Simulation summary

When Hg3Mo8Se16 (R3m) is calculated with r²SCAN+rVV10, the formation energy is -0.65 eV per atom.